Within r2SCAN+rVV10, Hg3ZnSe4 (mercury zinc selenide) in I-42m is found to have a volume of 27 Å3/atom.
Within r²SCAN, LaInF6 (lanthanum indium fluoride) in C2 is found to have a net magnetic moment μ of 0.0 Bohr magnetons per atom.
Mn4TaS8 (manganese tantalum sulfide) in R3m was studied in r²SCAN (remark: the magnetic order is undecided), where its maximum local moment m_max equals 4.06 μB, its magnetization equals 0.39 T, its magnitude of the spin polarization at the Fermi level equals 9 % and its lowest energy among non-FM spin configurations, referenced to FM equals -11 meV per magnetic atom.
LaYCl3 (lanthanum yttrium chloride) in C2/m was studied in HSEsol, where its net magnetic moment μ equals 0.0 Bohr magnetons per atom.
K2NiH7 in R-3m was studied in GGA-PBE, where its density equals 1.77 g/cm^3, its formation energy ΔE_cp relative to the most competing phases equals 31 meV per atom and its cohesion energy equals 2.39 eV/atom.
Within r2SCAN+D4, bismuth telluride chloride in P3m1 is found to have a volume of 33 Å3/atom.
FeGaS3 in Cm was studied in r2SCAN+rVV10, where its maximum local moment m_max equals 3.35 μB, its magnetization equals 0.00 T and its lowest energy among non-FM spin configurations, referenced to FM equals -465 meV per magnetic atom.
Within r²SCAN, ScFe6P4 (scandium iron phosphide) in P-6m2 is found to have a volume of 12 Å3/atom.
Rb4BiAs3 in C2221 was studied in r2SCAN+rVV10, where its volume equals 37 Å3/atom.
Pb2SnF6 in Imm2 was studied in r²SCAN, where its net magnetic moment μ equals 0.0 Bohr magnetons per atom.
Cs2CuBeF6 (cesium copper beryllium fluoride) in P21/m was studied in r²SCAN (remark: the magnetic order is undecided), where its net magnetic moment μ equals 0.1 Bohr magnetons per atom.
Within vdW-DF3-opt2, LiDyS2 in R-3m is found to have a density of 4.86 g/cm^3 and a formation energy ΔE_cp relative to the most competing phases of 27 meV per atom.